Simulation summary

HSE predicts that NbPt$_2$Ni (space group #139) has an E$_f$ of -0.69 eV/atom.
EAM (force field) gives Co3Ag2Cu2 (space group Cm) (at 5 GPa) a cell volume per atom of 12.9 A^3/atom.
PET-OMat-S (machine-learned potential) predicts that BSiAsN$_4$ (space group #146) has an elastic stiffness constant C$_{44}$ of 33.56 GPa, a polycrystalline Poisson's ratio ν (Hill average) of 0.316, a longitudinal wave velocity of the polycrystalline aggregate of 9.593 km s⁻¹, a polycrystalline shear wave velocity of 4.980 km s⁻¹ and a Debye temperature derived from elastic moduli of 701.3 K.
r²SCAN predicts that Zr$_3$CrIn$_2$C$_2$ (space group #156) has a ρ of 6.992 g cm⁻³, an average nearest-neighbor distance ⟨d$_{NN}$⟩ of 2.435 Å, a cell length a of 3.299 Å, a cell parameter along the c axis of 14.59 Å and a Cr-site bond length averaged over the 3 nearest neighbours of 2.093 Å.
rVV10 predicts that C$_6$H$_9$FO$_4$ (space group #19) (P = 2 GPa) (remark: doubtful: the cell isn't fully relaxed; without LO-TO splitting) has a maximum zone-center phonon frequency (no LO-TO splitting) of 3274 1/cm.
WC gives Pd$_8$Al (space group #139) (remark: doubtful) a DOS near E$_F$ (about ±0.2 eV) of 1.065 states/eV per atom.
BEEF-vdW gives Cu$_2$ZnCdGa$_2$S$_6$ (space group #1) a harmonic mean of the directional hole effective masses of 0.437 mₑ.
r²SCAN predicts that Au6InAl (space group P4/mmm) has an E$_f$ of -0.14 eV/atom.
HSE predicts that Mo3Rh2Cu3 (space group R32) has a DOS near E$_F$ (about ±0.2 eV) of 0.552 states/eV per atom, a modulus of rigidity (Hill average) of 81.30 GPa, an E$_{VRH}$ of 217.0 GPa, an elastic stiffness constant C$_{11}$ of 336.1 GPa, an elastic stiffness constant C$_{12}$ of 147.3 GPa and an elastic stiffness constant C$_{13}$ of 165.1 GPa.
GGA-PBEsol predicts that Cu$_4$SSeSi$_2$Te$_4$ (space group No. 8) has an E$_f$ of -0.11 eV/atom.
HSE gives trigonal Al$_{2}$LuYO$_{6}$ (space group No. 164) (+1% strain applied along the [1$\bar{1}$00] axis) a calculated E$_{gap}$ of 5.28 eV.
HSE gives Mn$_5$CoZn$_4$ (space group #123) a calculated E$_{gap}$ of 0.00 eV.
r²SCAN+rVV10 gives MnC18N5H16O4 (space group P-1, triclinic) (uniaxial strain ∥ [001]: +4.5%) a maximum spin magnetic moment on a single atom of 3.356 μ_B.
GGA-PBEsol predicts that Si$_5$S$_6$ (space group #12) has a DOS near E$_F$ (about ±0.4 eV) of 0.284 states/eV per atom.
LDA predicts that Ag$_2$MoBr$_6$ (space group #148) (under uniaxial strain of -0.5% in the [11$\bar{2}$0] direction) has a calculated E$_{gap}$ of 0.00 eV.
r²SCAN gives BeGa$_2$Te$_4$ (space group #82) ((001) plane strained biaxially by +1%) a harmonic mean of the directional hole effective masses of 0.270 mₑ, an energy relative to the unstrained structure of 1.116 meV/atom and an average in-plane stress (tensile positive) of 0.655 GPa.
HSE gives Y2TiAg6 (space group P6/mmm) a DOS near E$_F$ (about ±0.2 eV) of 0.715 states/eV per atom.
r²SCAN predicts that FeBiO (space group #166) (remark: doubtful) has a spin polarization near the Fermi level of -61.19 %.
GGA-PBEsol gives YSn$_3$ (space group #221) (in the unit cell of USn$_3$) an average nearest-neighbor distance ⟨d$_{NN}$⟩ of 3.212 Å and an Y-site bond length averaged over the 12 nearest neighbours of 3.212 Å.
r²SCAN+D3(BJ) predicts that GeBi$_6$Te$_{10}$ (space group #166) ((0001) plane strained biaxially by -2.4%) has a cell volume per atom of 33.1 A^3/atom.
GGA-PBEsol predicts that KAu$_2$P (space group #122) ((001) plane strained biaxially by +0.75%) has a cell volume per atom of 30.2 A^3/atom.
mBEEF gives ZrNbSi$_2$Bi$_2$ (space group #99) (under uniaxial strain of -2.4% in the [001] direction) (remark: doubtful) a DOS near E$_F$ (about ±0.2 eV) of 0.313 states/eV per atom.
r²SCAN predicts that Hf$_5$N$_4$ (space group #87) (-3.6% biaxial (110) strain at constant perpendicular cell length) has an average nearest-neighbor distance ⟨d$_{NN}$⟩ of 2.165 Å, a shortest bond length from N to its first coordination sphere of 2.145 Å and a maximum first-shell bond length around nitrogen of 2.248 Å.
r²SCAN+rVV10 gives Sr$_4$Al$_5$La (space group #123) an E$_f$ of -0.17 eV/atom.
PET-OMat-S (machine-learned potential) gives Re$_3$Pt$_{12}$Ni (space group #123) (remark: without LO-TO splitting) a maximum zone-center phonon frequency (no LO-TO splitting) of 184 1/cm.
r²SCAN gives SrMnSn (space group #129) (P = 1.5 GPa) a maximum spin magnetic moment on a single atom of 4.113 μ_B.
r²SCAN predicts that Sc$_2$Hf$_5$ZrN$_8$ (space group #139) (P = 2 GPa) has a cell length a of 6.372 Å, a cell parameter along the c axis of 9.009 Å, a ρ of 10.77 g cm⁻³, an average nearest-neighbor distance ⟨d$_{NN}$⟩ of 2.239 Å, a shortest bond length from Sc to its first coordination sphere of 2.252 Å and a maximum first-shell bond length around scandium of 2.253 Å.
HSE gives CeZnPb (space group #194) a calculated E$_{gap}$ of 0.00 eV.
PBEsol0 predicts that Ti$_6$Tl$_2$O (space group #225) (remark: doubtful) has a calculated E$_{gap}$ of 0.92 eV.
WC gives MnNiSi$_4$ (space group #123) a calculated E$_{gap}$ of 0.00 eV.
MACE-MPA-0 (machine-learned potential) gives Nb$_3$Ta$_5$ (space group #123) a modulus of rigidity (Hill average) of 25.37 GPa, an E$_{VRH}$ of 72.72 GPa, an elastic stiffness constant C$_{11}$ of 234.8 GPa, an elastic stiffness constant C$_{12}$ of 155.9 GPa, an elastic stiffness constant C$_{13}$ of 154.9 GPa and an elastic stiffness constant C$_{33}$ of 232.4 GPa.
GGA-PBEsol predicts that Ge$_3$Si$_4$C$_3$ (space group #8) (P = 16 GPa) has a cell volume per atom of 12.5 A^3/atom.